Formula	Case	Theory	Remark	net Bader charge of the rhodium atom in the ground state [e]	Bader charge of Rh with the core hole (hole charge included) [e]
Rh(111) (clean surface)	surface Rh atom (bonded to H and 9 Rh; level with the adsorbate-free surface's top heavy atom; one of 4 alike) beside reacted SiH2(NMe2)2 (split into C4H12N2Si (on Rh) and 2 × H (on Rh)), at a coverage of 1.01/nm²	r2SCAN on r2SCAN+rVV10 geometries	other products may be lower	-0.02	-0.13